Simulation summary

## ZnGaPS [#160], temperature: 300
Boltzmann equation in r²SCAN+rVV10 results
BTE-calculated mean phonon thermal conductivity κ_ph at room temperature using the r²SCAN functional: 34.33 W/m·K
r2SCAN BTE phonon thermal conductivity κ_ph in the direction of poorest heat conduction at room temperature: 33.46 W/m·K
anisotropy factor κ_lat(max)/κ_lat(min) at room temperature from the BTE with the r2SCAN meta-GGA: 1.08
r2SCAN BTE mode-averaged phonon linewidth normalized by frequency at room temperature: 1.15 %
ratio of coherence conductivity κ_c to total lattice thermal conductivity κ_L at room temperature (BTE with the r2SCAN functional): 0.30 %